Simulation summary

Within DFT (LDA), cerium-doped Hf₀.₅Zr₀.₅O₂ in the polar Pca2_1 phase, Ce on 6.25% of cation sites ((001) film at +2% biaxial strain, one quasi-random Hf15Zr15Ce2O64 cell) (remark: not checked against measurements) is found to have a computed band gap E_g (counting any defect levels) of 2.05 eV. Mg-doped rutile TiO₂ with 1 Mg replacing Ti and 1 O vacancy per 8 formula units (lowest arrangement found, (110) film at +2% biaxial strain, space group P1) was studied in DD-PBE0 on r2SCAN+rVV10 geometries (remark: not checked against measurements; for one orientation of the dopants), where its computed band gap E_g equals 3.72 eV.